1. bare anatase TiO2(101), C atom (bonded to 2 F and C; one of 2 alike) of intact adsorbed hexafluorobutadiene, coverage 0.86 per nm²: HSE06 ΔSCF on r²SCAN+rVV10 geometries (remark: its lab check passed, but had no case like this; at best metastable, as a reacted form is lower; less sure, as electrons probably drifted into a level that the hole pulls down) core-level C 1s binding energy (from the vacuum level of the adsorbate-free surface, calibrated to one measured line) 296.08 eV
2. bare W(110), C atom (bonded to H and 2 C, and to W of the surface; one of 2 alike) of intact adsorbed Pt(MeCp)Me3, coverage 0.88 per nm²: RPBE ΔSCF on r²SCAN+rVV10 geometries (remark: its lab check passed, but had no case like this; partly dissociated, with a bond stretched by over 18%; at best metastable, as a reacted form is lower) core-level C 1s binding energy (from the Fermi level, calibrated to one measured line) 283.69 eV
3. Si(100)-(2×1) with two Cl atoms per dimer, one at each end, C atom (in CH3Zn; bonded to 3 H and Zn) of reacted ZnMe2 (split into CH3ClZn (with Cl from the slab, with no bond to the surface) and CH3 (on Si)), surface coverage 0.85 nm⁻²: r²SCAN ΔSCF on r²SCAN+rVV10 geometries (remark: its lab check passed, but had no case like this; other products may be lower) core-level C 1s binding energy (from the vacuum level of the adsorbate-free surface, calibrated to one measured line) 289.16 eV
4. clean (10$\bar{1}$0) surface of AlN, C atom (in C2H6N; bonded to 3 H and N; C-N 1.46 Å) of reacted Sn(NMe2)4 (split into C4H12N2Sn (on Al and N), C2H6N (on Al and N) and C2H6N (on Al)), surface coverage 0.59 nm⁻²: PBEsol ΔSCF on r²SCAN+rVV10 geometries (remark: its lab check passed, but had no case like this; other products may be lower) core-level C 1s binding energy (from the vacuum level of the adsorbate-free surface, calibrated to one measured line) 290.07 eV